Simulation summary

Calculations on one Au atom on free-standing monolayer 1H-WS2 with a vacancy of one W and three of its S neighbours (cut from the upper face) with r2SCAN+rVV10 (remark: this method missed its lab check) yield a binding energy (at its deepest site, against the free atom, positive if bound) of 3.40 eV, an energy relative to the free atom (at the transition state for passing through) of -2.83 eV, an energy relative to bulk Au (at its deepest site) of 0.42 eV, an energy relative to bulk Au (at the transition state for passing through) of 0.98 eV, an energy relative to an adatom on the pristine sheet (at its deepest site) of -2.43 eV and an energy relative to an adatom on the pristine sheet (at the transition state for passing through) of -1.87 eV.
Calculations on one Y atom on free-standing monolayer 1H-MoS2 with a 21.8° tilt boundary of pentagons and heptagons, with Mo-Mo bonds with r2SCAN+rVV10 (remark: this method missed its lab check) yield a binding energy (at its deepest site, against the free atom, positive if bound) of 6.63 eV, an energy relative to the free atom (at the transition state for passing through) of -2.37 eV, an energy relative to bulk Y (at its deepest site) of -2.30 eV, an energy relative to bulk Y (at the transition state for passing through) of 1.96 eV, an energy relative to an adatom on the pristine sheet (at its deepest site) of -3.99 eV and an energy relative to an adatom on the pristine sheet (at the transition state for passing through) of 0.27 eV.
With RPBE on rescaled r2SCAN geometries, we obtain for the Ti-O complex (substitutional Ti and off-center substitutional O on two Ir sites) in iridium (Ir) (Fm-3m) (108-site supercell) (remark: the same calculation in r2SCAN missed its lab check on indium's pairs in Cu and Ag; may include binding to the vacancy beside O; the interaction reaches far, so further shells and periodic images may matter) a binding energy (of the most stable configuration found, positive if they attract) of 0.778 eV.
Calculations on Pt adatom on a free-standing 1T-ZrS$_{2}$ monolayer with a nearest-neighbour S divacancy across the layer, one vacancy in the top and one in the bottom face with r2SCAN+rVV10 (remark: this method missed its lab check; the empty opening is metastable) yield a binding energy (at its deepest site, against the free atom, positive if bound) of 7.07 eV, an energy relative to the free atom (at the transition state for passing through) of -5.90 eV, an energy relative to bulk Pt (at its deepest site) of -0.96 eV, an energy relative to bulk Pt (at the transition state for passing through) of 0.21 eV, an energy relative to an adatom on the pristine sheet (at its deepest site) of -2.09 eV and an energy relative to an adatom on the pristine sheet (at the transition state for passing through) of -0.92 eV.
Calculations on the Mg-B pair (Mg on Cu's site and interstitial B) in Cu (Fm-3m) (108-site supercell, 2.90 Å apart, sharing 3 host neighbours, B beside 6 Cu) with r2SCAN (remark: not checked against measurements; the lone B has another site of nearly the same energy) yield a binding energy (positive if they attract) of 0.190 eV.
Calculations on a lone Ru atom on free-standing graphene with a six-atom hole made by deleting a single ring with HSE06+rVV10 on r2SCAN+rVV10 geometries (remark: the same calculation in r2SCAN+rVV10 missed its lab check) yield a binding energy (at its deepest site, against the free atom, positive if bound) of 7.19 eV and an energy relative to an adatom on the pristine sheet (at its deepest site) of -5.83 eV.
With rev-vdW-DF2 on r2SCAN+rVV10 geometries, we obtain for single Co atom on free-standing graphene with a C monovacancy whose 3 edge atoms are substituted by N (remark: the same calculation in r2SCAN+rVV10 missed its lab check) a binding energy (at its deepest site, against the free atom, positive if bound) of 4.93 eV, an energy relative to the free atom (at the transition state for passing through) of -3.39 eV, an energy relative to an adatom on the pristine sheet (at its deepest site) of -4.15 eV and an energy relative to an adatom on the pristine sheet (at the transition state for passing through) of -2.61 eV.
With rev-vdW-DF2, we obtain for one Ag atom on free-standing pristine monolayer 1H-TaS2 (remark: the same calculation in r2SCAN+rVV10 missed its lab check) a binding energy (at its deepest site, against the free atom, positive if bound) of 2.03 eV, an energy relative to the free atom (at the transition state for passing through) of 2.19 eV, an energy relative to bulk Ag (at its deepest site) of 0.73 eV and an energy relative to bulk Ag (at the transition state for passing through) of 4.95 eV.